* Sn$_3$Ti$_2$Zr$_3$ (space group P6$_3$/mcm, No. 193): r²SCAN average interband dielectric loss factor ε″ over the 800–2500 nm band 27
* TeSe3O (space group P1): r2SCAN+rVV10 calculated min. direct gap (incl. SOC) 1.52 eV
* La2Cu7Ga3 (space group P2/m): r²SCAN elastic constant C$_{44}$ 44.0 GPa, elastic constant C$_{55}$ 38.3 GPa, elastic constant C$_{66}$ 60.8 GPa, elastic constant C$_{15}$ -0.5 GPa, elastic constant C$_{25}$ 4.6 GPa, elastic constant C$_{35}$ -1.0 GPa
* Be$_4$B$_6$O$_{12}$S (space group I-43m, No. 217): r²SCAN ΔE$_{hull}$ 0.0 meV per atom, cohesive energy (E$_{coh}$) 6.51 eV per atom, mass density 2.94 g/cc
* YTlS$_2$ (space group R-3m, No. 166): r2SCAN+rVV10 DOS effective mass m$_d$* of the conduction band 2.2 m_e, effective density of states in the conduction band at 300 K 8.2e+19 cm^-3, gap to the next-higher conduction band 0.11 eV, effective mass (holes) 0.37 m_e, density-of-states mass m$_d$* for holes 0.41 m_e, effective density of states in the valence band at 300 K 6.5e+18 cm^-3
* Np$_3$MgK$_4$O$_{12}$ (space group Im-3m, No. 229): r2SCAN+U shortest Np–O distance 1.96 angstrom, shortest Mg–O distance 2.24 angstrom, shortest K–O distance 2.97 angstrom
* C$_{13}$H$_{16}$N$_2$O$_3$ (space group P-1, No. 2): HSE06 calculated minimum direct energy gap 4.10 eV, calculated fundamental gap including spin–orbit effects 4.06 eV
* RuSrO$_3$ (space group P6$_3$mc, No. 186): r²SCAN (remark: elastically unstable) mass density 5.74 g/cc [observed: RuSrO3 (orthorhombic, Pnma): density = 6.484 g/cm³]
* Zr$_2$MgO$_5$ (space group Cmcm, No. 63): r²SCAN V$_{zz}$(Mg) 0.88 ×10²¹ V/m², magnesium electric field gradient (EFG) asymmetry parameter 0.32, abs(C$_Q$) for Mg 4.22 MHz, highest Mg NQR frequency 1.24 MHz, V$_{zz}$(Zr) -4.18 ×10²¹ V/m², zirconium electric field gradient (EFG) asymmetry parameter 0.65
* ZnRbPS$_4$ (space group P2$_1$/m, No. 11): r2SCAN+rVV10 S 3p-band center vs. VBM (occupied states) -2.56 eV
* AgFeSb$_6$ (space group C2/m, No. 12): r2SCAN+rVV10 magnetization M 0.1 μ_B/atom
* Sn$_3$Pd (space group Cmcm, No. 63): r²SCAN Pd 4d orbital occupancy per atom 9.3, Pd 4d-band center vs. E$_F$ (occupied states) -3.46 eV, Sn 5s orbital occupancy per atom 1.6, Sn 5s-band center vs. E$_F$ (occupied states) -6.73 eV, Sn 5p orbital occupancy per atom 2.3, Sn 5p-band center vs. E$_F$ (occupied states) -3.53 eV